Calculated properties

Calculations on holes in BaCl₄Zn [Pbcn] with HSE06 + SOC yield a highest power factor over relaxation time (300 K) of 5.2 ×10¹⁰ W/(m K² s), a highest power factor over relaxation time (600 K) of 13 ×10¹⁰ W/(m K² s) and a highest power factor over relaxation time (900 K) of 16 ×10¹⁰ W/(m K² s). With HSE06 + SOC, we obtain for electrons in K₃NbO₈ [I-42m] a highest power factor over relaxation time (300 K) of 5.5 ×10¹⁰ W/(m K² s), a highest power factor over relaxation time (600 K) of 8.5 ×10¹⁰ W/(m K² s) and a highest power factor over relaxation time (900 K) of 8.0 ×10¹⁰ W/(m K² s).